First-principles data

Ba3Lu4O9 in R3, No. 146 | r2SCAN meta-GGA (remark: signs depend on the cell's orientation) | r11: 2.68 pm/V | r33: 2.44 pm/V | r13: 0.74 pm/V | r51: 0.13 pm/V | r41: 0.06 pm/V | r22: 0.02 pm/V